Computed values

Q: What does GGA-PBEsol give for tetragonal IrAg2CuAl2 in P-4m2 (at p = 4 GPa)?
A: The DOS within ~0.2 eV of E_F is 0.334 states/eV per atom.

Task: estimate the GFN1-xTB (tight binding) result for monoclinic SiGe7 in Cm ((010) biaxial strain, ε = -1%).
Answer: DOS within ~0.2 eV of E_F 0.047 states/eV per atom, strain energy E_s 2.039 meV/atom and average in-plane normal stress (+ tensile, − compressive) -1.299 GPa

Task: estimate the GGA-PBE result for orthorhombic ScNbGe4 in F222 (lattice fixed to that of ScNbSi4).
Answer: DOS within ~0.2 eV of E_F 0.319 states/eV per atom

Q: What does GGA-PBEsol give for orthorhombic CuInSn in Amm2?
A: The DOS within ~0.2 eV of E_F is 0.340 states/eV per atom and the ⟨v_F⟩ is 11.01 10⁵ m/s.

Task: estimate the LAK result for tetragonal ZrTaPtZn in P4mm.
Answer: DOS within ~0.2 eV of E_F 0.804 states/eV per atom and ⟨v_F⟩ 4.327 10⁵ m/s

Task: estimate the GGA-PBEsol result for Mo2Co in Fm-3m (at 10 GPa).
Answer: DOS within ~0.2 eV of E_F 1.273 states/eV per atom and ⟨v_F⟩ 3.397 10⁵ m/s

Task: estimate the revTPSS result for cubic Nb4N in Pm-3m.
Answer: DOS within ~0.2 eV of E_F 0.942 states/eV per atom

Q: What does GGA-PBE give for rhombohedral SbNiO3 in R-3c?
A: The DOS within ~0.2 eV of E_F is 0.447 states/eV per atom.

Task: estimate the r²SCAN result for tetragonal Sn2CGe in P-4m2.
Answer: DOS within ~0.2 eV of E_F 0.094 states/eV per atom, G_Hill 46.86 GPa, aggregate Young's modulus Y (VRH) 117.7 GPa, elastic stiffness constant C11 143.2 GPa, elastic stiffness constant C12 41.10 GPa and elastic stiffness constant C13 55.80 GPa

Task: estimate the rSCAN result for orthorhombic TiSiC2 in Pmm2.
Answer: DOS within ~0.2 eV of E_F 0.336 states/eV per atom and ⟨v_F⟩ 5.263 10⁵ m/s

Q: What does LDA give for L12 Ni3Mn in Pm-3m?
A: The DOS within ~0.2 eV of E_F is 1.083 states/eV per atom, the ⟨v_F⟩ is 2.288 10⁵ m/s, the spin polarisation of the electronic states near the Fermi level is 9.80 % and the maximum site-projected spin moment is 3.205 μ_B.
In experiments on it, the ordered moment is 3.18 μB (for Mn, ordered alloy, average Mn moment).

Task: estimate the GGA-PBE result for B1 silicon carbide.
Answer: DOS within ~0.2 eV of E_F 0.154 states/eV per atom, ⟨v_F⟩ 4.938 10⁵ m/s and total-energy difference E − E_R3m 743.4 meV/atom